Formula & Space group & Functional & Result \\
\hline
SrYAgTe3 (strontium yttrium silver telluride) & Cmcm & r2SCAN+rVV10 & elastic constant (C11) 84.4 GPa; elastic constant (C12) 30.3 GPa; elastic constant (C13) 21.2 GPa; elastic constant (C22) 65.5 GPa; elastic constant (C23) 25.3 GPa; elastic constant (C33) 73.8 GPa \\
Cu2FeGaO4 & P-3m1 & r2SCAN+U & elastic constant (C11) 238 GPa; elastic constant (C12) 87.6 GPa; elastic constant (C13) 114 GPa; elastic constant (C33) 492 GPa; elastic constant (C44) 28.7 GPa; elastic constant (C14) -2.0 GPa \\
C14H18N4O12Zn & P-1 & r2SCAN+rVV10 & elastic constant (C44) 9.2 GPa; elastic constant (C55) 13.5 GPa; elastic constant (C66) 20.8 GPa; elastic constant (C14) 2.2 GPa; elastic constant (C15) 6.2 GPa; elastic constant (C16) -6.1 GPa \\
Mg2ScHf3N6 (magnesium scandium hafnium nitride) & C2/m & r2SCAN & elastic constant (C44) 148 GPa; elastic constant (C55) 175 GPa; elastic constant (C66) 178 GPa; elastic constant (C15) -3.0 GPa; elastic constant (C25) 10.8 GPa; elastic constant (C35) 25.5 GPa \\
PtCuAuZn intermetallic & Pmmm & r2SCAN & elastic constant (C44) 94.2 GPa; elastic constant (C55) 78.0 GPa; elastic constant (C66) 75.6 GPa \\
Sc3CuC4 & Immm & r2SCAN & elastic constant (C44) 67.4 GPa; elastic constant (C55) 112 GPa; elastic constant (C66) 126 GPa \\
BaCu2Zn & R-3m & r2SCAN & elastic constant (C11) 108 GPa; elastic constant (C12) 46.7 GPa; elastic constant (C13) 23.7 GPa; elastic constant (C33) 77.5 GPa; elastic constant (C44) 8.2 GPa; elastic constant (C14) -0.2 GPa \\
Ru2OF5 & P3_121 & r2SCAN & elastic constant (C11) 99.3 GPa; elastic constant (C12) 10.3 GPa; elastic constant (C13) 52.2 GPa; elastic constant (C33) 124 GPa; elastic constant (C44) 69.9 GPa; elastic constant (C14) -33.1 GPa \\
Y6Rh2In intermetallic & Immm & r2SCAN & elastic constant (C44) 33.0 GPa; elastic constant (C55) 26.1 GPa; elastic constant (C66) 25.2 GPa \\
Ta3Zn2N & P4132 & r2SCAN & elastic constant (C11) 389 GPa; elastic constant (C12) 142 GPa; elastic constant (C44) 140 GPa \\
CsCu2Sc3Te6 (cesium copper scandium telluride) & C2/m & r2SCAN+rVV10 & elastic constant (C46) -0.4 GPa \\
Ta5Ge3 (tantalum germanide) & I4/mcm & r2SCAN & elastic constant (C11) 397 GPa; elastic constant (C12) 117 GPa; elastic constant (C13) 142 GPa; elastic constant (C33) 340 GPa; elastic constant (C44) 118 GPa; elastic constant (C66) 115 GPa \\
Ca2Ag2Au3 & C2/m & r2SCAN & elastic constant (C46) 0.2 GPa \\
SrCdGe (strontium cadmium germanide) & Pnma & r2SCAN & elastic constant (C11) 87.2 GPa; elastic constant (C12) 19.1 GPa; elastic constant (C13) 29.8 GPa; elastic constant (C22) 98.9 GPa; elastic constant (C23) 45.6 GPa; elastic constant (C33) 67.6 GPa \\
C8H10Cl2O2Ru & P-1 & r2SCAN+rVV10 & elastic constant (C11) 23.9 GPa; elastic constant (C12) 7.1 GPa; elastic constant (C13) 11.1 GPa; elastic constant (C22) 36.0 GPa; elastic constant (C23) 13.0 GPa; elastic constant (C33) 31.0 GPa \\
Co2Ni intermetallic & Cmcm & r2SCAN & elastic constant (C44) 112 GPa; elastic constant (C55) 94.2 GPa; elastic constant (C66) 80.6 GPa \\
Bi10Mo3O24 (bismuth molybdenum oxide) & C2 & r2SCAN & elastic constant (C46) 2.9 GPa \\
In5Bi3 intermetallic & I4/mcm & r2SCAN+rVV10 & elastic constant (C11) 57.9 GPa; elastic constant (C12) 48.4 GPa; elastic constant (C13) 41.2 GPa; elastic constant (C33) 55.0 GPa; elastic constant (C44) 14.2 GPa; elastic constant (C66) 3.3 GPa \\
MgCa4Si2N6 & Fddd & r2SCAN & elastic constant (C11) 275 GPa; elastic constant (C12) 42.8 GPa; elastic constant (C13) 36.7 GPa; elastic constant (C22) 191 GPa; elastic constant (C23) 67.0 GPa; elastic constant (C33) 205 GPa \\
VNiCuZn intermetallic & P4mm & r2SCAN & elastic constant (C11) 262 GPa; elastic constant (C12) 68.9 GPa; elastic constant (C13) 139 GPa; elastic constant (C33) 206 GPa; elastic constant (C44) 113 GPa; elastic constant (C66) 36.8 GPa \\
CsDy2Ag3Te5 (cesium dysprosium silver telluride) & Cmcm & r2SCAN+rVV10 & elastic constant (C11) 73.5 GPa; elastic constant (C12) 34.8 GPa; elastic constant (C13) 17.3 GPa; elastic constant (C22) 57.9 GPa; elastic constant (C23) 20.9 GPa; elastic constant (C33) 73.7 GPa \\
CuMgMn3O8 (copper magnesium manganese oxide) & Cm & r2SCAN+U & elastic constant (C11) 195 GPa; elastic constant (C12) 84.1 GPa; elastic constant (C13) 105 GPa; elastic constant (C22) 256 GPa; elastic constant (C23) 73.2 GPa; elastic constant (C33) 227 GPa \\
Zn3In2O6 & P1 & r2SCAN & elastic constant (C44) 46.4 GPa; elastic constant (C55) 44.9 GPa; elastic constant (C66) 45.1 GPa; elastic constant (C14) -0.1 GPa; elastic constant (C15) 5.4 GPa; elastic constant (C16) -0.1 GPa \\
SrMg2Cu2Ge2 (strontium magnesium copper germanide) & R-3m & r2SCAN & elastic constant (C11) 154 GPa; elastic constant (C12) 37.2 GPa; elastic constant (C13) 24.8 GPa; elastic constant (C33) 99.0 GPa; elastic constant (C44) 36.7 GPa; elastic constant (C14) 10.6 GPa \\
C12H10BiCl3N2 & P-1 & r2SCAN+rVV10 & elastic constant (C44) 3.6 GPa; elastic constant (C55) 3.3 GPa; elastic constant (C66) 43.0 GPa; elastic constant (C14) 1.9 GPa; elastic constant (C15) 0.7 GPa; elastic constant (C16) 45.6 GPa \\
ZrRh2 intermetallic & P6_3/mmc & r2SCAN & elastic constant (C11) 310 GPa; elastic constant (C12) 190 GPa; elastic constant (C13) 120 GPa; elastic constant (C33) 354 GPa; elastic constant (C44) 38.1 GPa \\
Mn2VSe3 (manganese vanadium selenide) & P2_1/m & r2SCAN+rVV10 & elastic constant (C11) 38.6 GPa; elastic constant (C12) 18.3 GPa; elastic constant (C13) 19.8 GPa; elastic constant (C22) 52.2 GPa; elastic constant (C23) 23.1 GPa; elastic constant (C33) 68.2 GPa \\
CuAuTeSe3 & P21/m & r2SCAN & elastic constant (C44) 23.4 GPa; elastic constant (C55) 21.5 GPa; elastic constant (C66) 24.7 GPa; elastic constant (C15) 1.6 GPa; elastic constant (C25) 5.3 GPa; elastic constant (C35) 11.9 GPa \\
C9H10BF3N3P & P2_1 & r2SCAN+rVV10 & elastic constant (C46) 1.0 GPa \\
ZnBeTe2 (zinc beryllium telluride) & P3m1 & r2SCAN+rVV10 & elastic constant (C11) 98.4 GPa; elastic constant (C12) 36.5 GPa; elastic constant (C13) 26.2 GPa; elastic constant (C33) 126 GPa; elastic constant (C44) 26.1 GPa; elastic constant (C14) 1.4 GPa \\
MgMn3Pd4 & Fmmm & r2SCAN & elastic constant (C11) 211 GPa; elastic constant (C12) 118 GPa; elastic constant (C13) 58.0 GPa; elastic constant (C22) 182 GPa; elastic constant (C23) 115 GPa; elastic constant (C33) 213 GPa \\
Ti2Ga intermetallic & Cmcm & r2SCAN & elastic constant (C44) 54.2 GPa; elastic constant (C55) 81.4 GPa; elastic constant (C66) 67.0 GPa \\